Calculated properties

Formula & Symmetry & Theory & Formation energy [eV per atom] & experiment \\
\hline
KThIr$_{3}$Ge$_{3}$ & P4/nmm & r2SCAN+rVV10 & -0.61 & - \\
Ti$_{3}$TaO$_{3}$N & P4mm & r2SCAN & -2.16 & - \\
Ba$_{2}$Zr$_{7}$O$_{16}$ & P-31c & r2SCAN & -3.66 & - \\
SrMgHgAs2 & P3m1 & r2SCAN & -0.86 & - \\
Ca4(CN2)N2 & P-1 & HSE06 & -0.81 & - \\
Lu3TaV7SiO24 & P1 & HSE06 & -2.85 & - \\
SrTi$_{3}$SiN$_{2}$ & P4/nmm & r2SCAN & -1.33 & - \\
pyrophyllite dehydroxylate (Al$_{2}$Si$_{4}$O$_{11}$) & - & r2SCAN+D4 & -3.10 & - \\
Ta2Co3Ir3 & Im-3m & r2SCAN & -0.39 & - \\
LiNiCuZnSb$_{2}$ & P4/nmm & r2SCAN+rVV10 & -0.25 & - \\
Li$_{3}$As (lithium arsenide) & P6$_{3}$/mmc & r2SCAN & -0.82 & formation enthalpy -0.881 eV/atom \\
CaLu2O4 & Fd-3m & r2SCAN & -3.64 & - \\
TlSc3S5 & Pnma & r2SCAN+rVV10 & -1.95 & - \\
KNdTe$_{2}$ & R-3m & r2SCAN+rVV10 & -1.68 & - \\
V3O7 & Cc & r2SCAN+rVV10 & -2.54 & V3O7 (C2/c): formation enthalpy -2327.9 kJ/mol (298 K) \\
AuGa$_{19}$Sn$_{5}$O$_{40}$ & Cm & r2SCANh & -1.94 & - \\
Co$_{9}$Ni$_{2}$Si$_{26}$ & P-3m1 & r2SCAN & -0.33 & - \\
LaCoN$_{2}$ & P4/nmm & r2SCAN & -0.72 & - \\
SrPd2Bi2 & P4/nmm & r2SCAN & -0.63 & - \\
Ca9As2Se6 & P-31m & r2SCAN & -1.99 & - \\
PtCuAs$_{4}$ & P2$_{1}$/c & r2SCAN & -0.22 & - \\
ZrCo$_{2}$Si$_{2}$ & Pbcm & r2SCAN & -0.61 & - \\
Li$_{4}$CaO & I4/mmm & r2SCAN & -1.04 & - \\
Cu$_{3}$Al$_{7}$O$_{12}$ & P-31m & r2SCAN & -2.70 & - \\
Hf$_{2}$CuGaGe$_{2}$ & Immm & r2SCAN & -0.46 & - \\
La$_{2}$WO$_{6}$ & Fddd & r2SCAN & -3.08 & La2WO6 (phase not stated): formation enthalpy -2807 kJ/mol \\
Rh$_{2}$WO$_{6}$ & P4$_{2}$/mnm & r2SCAN+U & -1.53 & - \\
La$_{2}$GeS & R-3m & r2SCAN+rVV10 & -1.72 & - \\
B20 CoSi & P213 & r2SCAN & -0.48 & formation enthalpy -24 kcal/mol (FeSi type) \\
cubic perovskite SrNbO3 & Pm-3m & r2SCAN+rVV10 & -3.15 & - \\
n = 3 Ruddlesden-Popper Ca$_{4}$Ti$_{3}$O$_{10}$ & - & r2SCAN & -3.42 & formation enthalpy -5664.7 kJ/mol (298 K) \\
SiO$_{2}$ (silica) & P3$_{1}$21 & r2SCAN+rVV10 & -3.06 & formation enthalpy -910.7 kJ/mol (alpha quartz, single crystal, 298.15 K) \\